Computed values

Sc3Rh2 [P-3m1, #164] by GGA-PBEsol -> energy of formation -0.73 eV per atom
Pb3S2Te [C2/c, #15] by MACE-MPA-0 (machine-learned potential) -> bulk modulus 39 GPa